{"formula": "bare Mo(110) surface", "case": "reaction ZnEt2 → ZnEt* + Et* (ZnEt2 = diethylzinc) at a full inhibitor layer of butanethiol (bound by BuSH → C4H9S* + ½ H2; 5.9 per nm²), less one molecule per cell,, 1.54 nm² of surface per supercell", "xc": "r2SCAN+rVV10", "remark": "not checked against measurements; the top may be a constrained point on the way into the layer", "apparent activation energy relative to the separated reactants [eV]": -0.12, "change in transition-state energy due to the inhibitor (inhibited − uninhibited, most favorable site on each) [eV]": 1.89}